Calculated properties

Task: estimate the DFT (r2SCAN) result for a Ni₃Si/AlGaN₂(10-10) Schottky contact.
Answer: interface energy 2.17 J/m²